DFT results

At the G0W0 with spin-orbit coupling level, zinc titanium niobium oxide (ZnTiNb2O8) (space group P2, no. 3) shows a theoretical bandgap of 4.28 eV.

According to r²SCAN, a (201) slab of Li-Pt-Zn compound LiPtZn3 (space group P213, no. 198) has a specific surface energy of 1.10 J/m^2.

According to r²SCAN, scandium zinc sulfide (Sc4ZnS2) (space group Cmcm, no. 63) has a shear elastic modulus of 46 GPa and a Young's modulus (Y) of 117 GPa.

According to r²SCAN, a (150) slab of magnesium platinum silicide (Mg2Pt4Si3) (space group Cmce, no. 64) has a work function Φ of 4.55 eV.

At the HSE06 level, C6H14N4 (space group C2/c, no. 15) shows a theoretical smallest valence-to-conduction band separation at the same k-point of 4.29 eV.

According to r²SCAN, sodium cadmium phosphide (Na4CdP2) (space group R-3m, no. 166) has a density ρ of 2.40 g/cm³, a formation energy with respect to competing phases of 1 meV/atom and an atomization energy per atom of 2.20 eV/atom.

At the r2SCAN+U level, norrishite (KLiMn2O12Si4) shows a bulk modulus of 77 GPa.

According to r2SCANh, yttrium indium sulfide (YInS3) (space group P21/m, no. 11) has a theoretical smallest valence-to-conduction band separation at the same k-point of 3.07 eV, a theoretical band gap including spin-orbit coupling of 3.04 eV, a density ρ of 3.59 g/cm³ and a formation energy with respect to competing phases of 50 meV/atom.

At the r²SCAN level, a (010) slab of GeSiTi (space group C2/c, no. 15) shows a specific surface energy of 1.43 J/m^2.

According to r2SCAN+rVV10, a (114) slab of silver indium iodide (AgInI4) (space group I-4, no. 82) (remark: perhaps lowered by a distortion) has a specific surface energy of 0.24 J/m^2.

At the PBEsol+DMFT at 600 K, paramagnetic level, Fe2O5P (space group C2/c, no. 15) shows a largest equal-time local moment along one axis in DMFT of 4.79 μB and a largest dynamically screened local magnetic moment along a single axis in the paramagnetic phase (DMFT) of 4.80 μB.

According to r²SCAN, a (0001) slab of BiC3Ti4 (space group R-3m, no. 166) has a work function Φ of 4.72 eV.

According to PBEsol+DMFT at 600 K with a fixed double counting, In2Ti5N3 (space group R-3m) has a magnetic-ion character at the poorer band edge in DMFT, set to 0 if gapless or if a wide band determines the gap of 0.00 %.

According to r²SCAN, a (211) slab of calcium zinc platinum oxide (CaZn3Pt4O12) (space group Im-3, no. 204) (remark: may be polar) has a specific surface energy of 1.51 J/m^2.

At the r2SCAN+rVV10 level, calcium bismuth phosphide (Ca3BiP) (space group Pm-3m, no. 221) shows a total magnetic moment per atom of 0.00 μ_B/atom.

At the r²SCAN level, yttrium zirconium nitride (YZr5N6) (space group C2/m, no. 12) shows a density ρ of 7.02 g/cm³, a formation energy with respect to competing phases of 22 meV/atom, an atomization energy per atom of 7.05 eV/atom and a density of states at the Fermi level of 0.31 per eV per atom.